{"formula": "VNi3Te8", "case": "two-dimensional structure", "xc": "GGA-PBEsol", "remark": "not the ground state", "calculated band gap [eV]": 0.00}
{"formula": "Nb3VWC5", "sg": "R3m, #160", "xc": "PET-OMat-S (machine-learned potential)", "shear modulus (Hill average) [GPa]": 163.2, "Young's modulus (Hill average) [GPa]": 413.4, "elastic constant C11 [GPa]": 500.6, "elastic constant C12 [GPa]": 178.5, "elastic constant C13 [GPa]": 207.2, "elastic constant C33 [GPa]": 473.8}
{"formula": "fcc molybdenum", "xc": "LDA (VWN)", "remark": "doubtful: it includes the strain energy of another functional's geometry", "energy relative to the bcc structure [meV/atom]": 441.6}
{"formula": "Ta2NbN3", "sg": "Cm", "case": "+1% biaxial strain in the (001) plane", "xc": "GGA-PBE", "volume [Å³ per atom]": 11.1}